First-principles data

| compound | system | method | remark | XPS chemical shift of Hf 4f7/2 from the substrate component [eV] |
|---|---|---|---|---|
| OH-terminated m-HfO2(-111) (terminal OH: 2.3 nm⁻², bridging OH: 2.3 nm⁻²) | surface Hf atom (bonded to 6 O, and to O of the adsorbate; 1.6 Å below the adsorbate-free surface's top heavy atom; one of 3 alike) beside intact adsorbed W(CO)6, at a coverage of 0.76/nm² | PBEsol ΔSCF on r2SCAN+rVV10 geometries | its lab check passed, but had no case like this; a bond of the surface opens; less sure for a transition metal in a compound | 0.07 |